Computed values

* cubic Ba2ZnSeO6 [Fm-3m], (001)-plane biaxial strain: -1.2%: PBEsol energy relative to the unstrained cell 1.562 meV/atom, mean in-plane stress, positive in tension -1.818 GPa
* LaBiAl2O6 [Imm2], -1.5% uniaxial strain along [100]: SevenNet-0 (machine-learned potential) energy relative to the unstrained cell 1.927 meV/atom, uniaxial stress, positive in tension -3.698 GPa
* tetragonal Ga2Se2Te [I4_1md], (100)-plane biaxial strain: +1.5%: r2SCAN energy relative to the unstrained cell 2.377 meV/atom, mean in-plane stress, positive in tension 0.852 GPa
* hexagonal Mg2CaBN3 [P6_3/mmc], -1.5% (0001) biaxial strain, out-of-plane dimension fixed: MACE-MPA-0 (machine-learned potential) energy relative to the unstrained cell 4.453 meV/atom, mean in-plane stress, positive in tension -3.397 GPa